{"compound": "Co1 Ir1", "space_group": "No. 99", "method": "PW91", "mean density of states in a window of roughly ±0.4 eV centred on E_F [states/eV per atom]": 1.286, "spin polarization ratio near the Fermi energy [%]": -21.34, "largest atomic spin magnetic moment [μB]": 1.788}